When Si3H8 adsorbed on Ni/Si-terminated NiSi(111) precovered with 6.9 Cl per nm² (1.16 nm² cell) is calculated with rev-vdW-DF2 (remark: this method missed its lab check on clean surfaces; an adsorbed state may be short-lived), the adsorption energy E_ads (negative = bound) is -0.56 eV.